{"formula": "clean Cu(111) surface", "case": "reaction Ru(PhEt)(Et-chd) → Ru(Et-chd)* + PhEt* (Ru(PhEt)(Et-chd) = (1-ethyl-1,4-cyclohexadiene)(ethylbenzene)ruthenium) at a full inhibitor layer of 3-hexyne (bound by hexyne → C6H9* + ½ H2; 2.7 per nm²), less one molecule per cell,, 1.48 nm² cell, gas at 10 Pa", "xc": "transition-state theory on rev-vdW-DF2//r²SCAN+rVV10", "remark": "not checked against measurements; from a constrained structure, not a true saddle; the inhibitors move aside, over an unknown barrier; with estimated vibrations", "Arrhenius parameter Ea for the rate constant from the adsorbed state at 250 °C [eV]": 1.08, "log10 of the rate constant from the adsorbed state in s⁻¹ at 250 °C": 3.6, "log10 of the reverse rate constant in s⁻¹ at 250 °C": 9.0, "log10 of the forward rate per site in s⁻¹ at 250 °C, ignoring the reverse reaction": -3.6}
{"formula": "clean Mo(110) surface", "case": "reaction MoO2Cl2 → MoO2Cl* + Cl* at a full inhibitor layer of pyridine (bound by pyridine → C5H4N* + ½ H2; 4.6 per nm²), 1.54 nm² cell", "xc": "r²SCAN+rVV10", "Bader atomic charge of the Cl atom taking part in the reaction, at the transition state [e]": -0.65}
{"formula": "clean W(110) surface", "case": "dicarbonyl(methylcyclopentadienyl)(nitrosyl)molybdenum adsorbed on a full inhibitor layer of aniline (bound by aniline → C6H6N* + ½ H2; 2.7 per nm²), 1.48 nm² cell, gas at 10 Pa", "xc": "transition-state theory on r²SCAN+rVV10", "remark": "not checked against measurements; with estimated vibrations", "base-10 logarithm of the equilibrium fractional coverage of the intact adsorbate at 250 °C, without reactions": -6.3}
{"formula": "OH-terminated amorphous HfO2 (6.7 OH nm⁻²)", "case": "reaction HfCl4 → HfCl3* + Cl* at a full inhibitor layer of HCOOH (bound by HCOOH + OH* → CHO2* + H2O; 6.7 per nm²), 1.19 nm² cell", "xc": "ωB97M-V//r²SCAN+rVV10", "remark": "not checked against measurements; from a constrained structure, not a true saddle; one patch of a glass that a learned potential made; other bonds change too", "transition-state energy referenced to the reactants at infinite separation [eV]": 0.22, "barrier height measured from the adsorbed state [eV]": 1.57, "ΔETS = ETS(with inhibitor) − ETS(without inhibitor), best site on each surface [eV]": 2.76}
{"formula": "bare TiN(100)", "case": "WOCl4 adsorbed on a full inhibitor layer of butanethiol (bound by BuSH → C4H9S* + ½ H2; 5.6 per nm²), less one molecule per cell,, 1.78 nm² cell", "xc": "r²SCAN+rVV10", "remark": "it binds more strongly between the inhibitors; the adsorbed precursor is ionized, so this holds only at about one per cell; the reference layer relaxed to a lower form", "smallest separation between an Cl atom of the molecule and an H atom of an inhibitor [angstrom]": 2.72, "h(W) of the precursor above the uppermost heavy atom of the unperturbed layer [angstrom]": 1.6, "sum of the Bader net atomic charges over the adsorbed molecule [e]": -0.49}
{"formula": "clean Ru(0001) surface", "case": "TiBr4 adsorbed on a full inhibitor layer of butanethiol (bound by BuSH → C4H9S* + ½ H2; 5.7 per nm²), 1.57 nm² cell", "xc": "transition-state theory on r²SCAN+rVV10", "remark": "not checked against measurements; with estimated vibrations", "molecular desorption activation energy from the local Arrhenius slope at 400 °C [eV]": 0.63, "log10 of the prefactor of molecular desorption in s⁻¹ at 400 °C": 16.8, "base-10 logarithm of the rate constant for desorption of the intact molecule in s⁻¹ at 250 °C": 10.7, "base-10 logarithm of the rate constant for desorption of the intact molecule in s⁻¹ at 400 °C": 12.1, "base-10 logarithm of the rate constant for desorption of the intact molecule in s⁻¹ at 550 °C": 12.9}
{"formula": "Si(100)-(2×1), with one H on each dimer atom, carrying the product of Si-H* + Ru(cymene)(chd) → Si-Ru(cymene)(chd·H)*", "case": "reaction Ru(cymene)(chd·H)* + H2 → Ru(chd·H)(H2)* + cymene (with further changes of bonds), 1.18 nm² cell, gas at 10 Pa", "xc": "transition-state theory on optB88-vdW//r²SCAN+rVV10", "remark": "not checked against measurements; a lower path may exist; other bonds change too; the precursor's own reaction is doubtful; with estimated vibrations", "log10 of the net turnover frequency in s⁻¹ at 150 °C, neglecting competing reactions": -8.3, "log10 of the net turnover frequency in s⁻¹ at 250 °C, neglecting competing reactions": -5.9, "log10 of the net turnover frequency in s⁻¹ at 350 °C, neglecting competing reactions": -4.3, "log10 of the net turnover frequency in s⁻¹ at 450 °C, neglecting competing reactions": -3.1}
{"formula": "wurtzite CoO(0001) with 5.7 bridging OH per nm² (a model of cobalt's native oxide)", "case": "reaction Ru(tmm)(CO)3 → C7H5O3Ru* + H* (by C-H scission, and then H2O leaves to the gas; Ru(tmm)(CO)3 = tricarbonyl(trimethylenemethane)ruthenium) at a full inhibitor layer of (dimethylamino)trimethylsilane (bound by SiMe3(NMe2) + H* → SiC3H9* + C2H7N; 2.8 per nm²), 1.40 nm² cell, gas at 10 Pa", "xc": "transition-state theory on rev-vdW-DF2//r²SCAN+rVV10", "remark": "not checked against measurements; an unconfirmed saddle; this method nearly closes the oxide's gap; with estimated vibrations", "Arrhenius parameter Ea for the rate constant from the adsorbed state at 250 °C [eV]": 2.93, "log10 of the rate constant from the adsorbed state in s⁻¹ at 250 °C": -15.3, "log10 of the reverse rate constant in s⁻¹ at 250 °C": 10.5, "log10 of the reaction probability at 250 °C": -34.8}
{"formula": "methyl-functionalized amorphous SiO2 (model of SiOCH) with 2.8 Si-CH3/nm² and 1.4 OH/nm²", "case": "reaction C2H3O2* + HCl → AcOH + Cl* at a full inhibitor layer of acetic acid (bound by AcOH + OH* → C2H3O2* + H2O; 0.7 per nm²), 1.45 nm² cell, gas at 10 Pa", "xc": "transition-state theory on optB88-vdW//r²SCAN+rVV10", "remark": "r2SCAN+rVV10 missed its lab check on layers' densities and losses; one patch of a glass that a learned potential made; the slab may have a lower form", "log10 of the rate coefficient for desorption of the gaseous product in s⁻¹ at 250 °C": 12.1}
{"formula": "clean Co(0001) surface", "case": "reaction [C4H10O3P]* + Ru(tmm)(CO)3 → [C4H10O3P]Ru(tmm)(CO)2* + CO (Ru(tmm)(CO)3 = tricarbonyl(trimethylenemethane)ruthenium) at a full inhibitor layer of butylphosphonic acid (bound by BuPO3H2 → PC4H10O3* + ½ H2; 5.4 per nm²), less one molecule per cell,, 1.47 nm² cell", "xc": "r²SCAN+rVV10", "remark": "not checked against measurements; other bonds change too", "ΔE_rxn (separated reactants → separated products) [eV]": 2.71}
{"formula": "Si0.5Ge0.5(100)-p(2×2) (bare surface, buckled dimers)", "case": "reaction Si3H8 → Si2H5* + SiH3*, 1.22 nm² cell", "xc": "optB88-vdW//r²SCAN+rVV10", "remark": "r2SCAN+rVV10 missed its lab check on barriers; a lower path may exist; one random arrangement of the alloy", "barrier height measured from the adsorbed state [eV]": 0.74, "transition-state energy referenced to the reactants at infinite separation [eV]": -0.10}
{"formula": "H-passivated Ge(100)-2×1 with each dimer atom bonded to one H", "case": "reaction Ge-H* + SnCl4 → Ge-SnCl3* + HCl, 1.28 nm² cell, gas at 10 Pa", "xc": "transition-state theory on HSE06-D3(BJ)//r²SCAN+rVV10", "remark": "r2SCAN+rVV10 missed its lab check on sticking probabilities; an approximate top, which may be no true saddle", "log10 of the rate constant from the adsorbed state in s⁻¹ at 250 °C": 2.3}